First-principles data

We ran PBEsol on Cd2ZnWO6 (cadmium zinc tungsten oxide) in P21/c and found that its volume per atom is 11.4 Å^3/atom.
We ran optB86b-vdW on TaW2SnS8 (tantalum tungsten tin sulfide) in Cm (remark: doubtful: it includes the strain energy of another functional's geometry) and found that its formation energy from the elements is -0.79 eV per atom.